Simulation summary

Crystal, Space group, Case, Method, Remark, Result
ScHfPt, Pnma, "Fe substituting for Pt, 1 in 8", r²SCAN, -, density of states within about 0.4 eV of the Fermi level 0.705 states/eV per atom
TiRuRhZn, -, "(110) film, about 9 Å thick", GGA-PBEsol, -, lattice constant a 4.303 Å; lattice constant b 5.908 Å; mean distance to the nearest neighbour 2.531 Å; height between the outermost atoms 6.692 Å
CaFeNiSi₂, "I-4m2, #119", "(100) surface, 9.7 Å film", WC, -, density of states within about 0.2 eV of the Fermi level 0.683 states/eV per atom; spin polarisation near the Fermi level -12.18 %; largest spin moment on one atom 2.163 μB
tetragonal SiS2, I-42d, "Li substituting for Si, 1 in 8", r2SCAN+rVV10, -, calculated widest gap near the Fermi level 1.376 eV; calculated gap between filled and empty levels 1.031 eV
Ta₄CoAl, "P4/mcc, #124", -, GGA-PBEsol, -, formation energy -0.20 eV per atom
Sr₂SbBr, "R-3m, #166", "(11-20) surface, 11.9 Å film", r²SCAN, -, ionization energy 3.74 eV
LaAgCuGe2, I-4m2, "(100) surface, 4.3 Å film", r2SCAN+D3(BJ)-ATM+SOC, -, density of states within about 0.2 eV of the Fermi level 0.423 states/eV per atom
WTe2, -, "S substituting for Te in a sheet, 1 in 24", GGA-PBEsol, doubtful, electron affinity 3.59 eV
PdP₃, "Im-3, #204", "B_P defect, 1 in 24", HSE06, -, density of states within about 0.4 eV of the Fermi level 0.315 states/eV per atom
Hf₂RuSi₂, "C2/m, #12", "(010) surface, 6.0 Å film", r²SCAN, -, mean distance to the nearest neighbour 2.491 Å; distance between the film's outermost nuclei 4.243 Å; shortest distance between two atoms 2.281 Å
Ni₅InP, "P4/mmm, #123", "Ag_Ni defect (12-fold site), 1 in 20", GGA-PBEsol, -, density of states within about 0.4 eV of the Fermi level 0.411 states/eV per atom
CsKAgSb, "Ama2, #40", "(110) surface, 5.1 Å film", HSE06, -, calculated band gap 0.63 eV